With r2SCAN+rVV10, we obtain for a B atom (bonded to 3 F, and to O of the surface) of intact adsorbed BF3 on amorphous Al2O3 with a surface OH density of 7.2 nm⁻² (at a coverage of 0.90/nm²) (remark: one small patch, and a learned potential made the glass; the surface is metastable, as it has a lower form; a bond of the surface opens) a distance from B to its nearest bonded F neighbour of 1.37 Å, a max. B-F bond distance of 1.42 Å, a distance from adsorbate B to the bonded surface O atom of 1.53 Å and a vertical distance above the highest heavy atom of the adsorbate-free surface of -0.1 Å.